| Compound | Case | Functional | Remark | Thermochemical threshold energy at 0 K [eV] |
|---|---|---|---|---|
| the gas-phase dissociative ionization e⁻ + SnH2(py) → SnH(py)⁺ + H + 2 e⁻ | py: pyridine | CCSD(T)//ωB97X-D3(BJ) | not checked against measurements | 8.40 |
| gas-phase DEA process e⁻ + Sc(SH) → Sc + SH⁻ | - | CCSD(T)//ωB97X-D3(BJ) | not checked against measurements; a ground state's spin is unsure | 0.93 |
| dissociative electron attachment to gas-phase (GaF3)2 yielding GaF3⁻ and GaF3 | - | r2SCAN-D4//ωB97X-D3(BJ) | not checked against measurements | -0.12 |
| the gas-phase dissociative electron attachment e⁻ + AlMe2(SiH3) → AlMe(SiH3) + CH3⁻ | - | CCSD(T)//ωB97X-D3(BJ) | not checked against measurements | 3.40 |
| the gas-phase dissociative ionization e⁻ + ZnEt2(OMe2) → ZnEt2⁺ + Me2O + 2 e⁻ | - | B2GP-PLYP-D3(BJ)//ωB97X-D3(BJ) | not checked against measurements | 8.38 |
| gas-phase dissociative ionization e⁻ + BMe3(NCMe) → BMe3⁺ + MeCN + 2 e⁻ | NCMe: acetonitrile | B2GP-PLYP-D3(BJ)//ωB97X-D3(BJ) | not checked against measurements | 9.93 |
| gas-phase ion-pair formation e⁻ + ZnMe(CF3) → ZnMe⁺ + CF3⁻ + e⁻ | - | r2SCAN-D4//ωB97X-D3(BJ) | not checked against measurements | 8.93 |
| gas-phase dissociative electron attachment e⁻ + InMe(SH) → In(SH)⁻ + CH3 | - | ωB97M-V//ωB97X-D3(BJ) | not checked against measurements | 0.41 |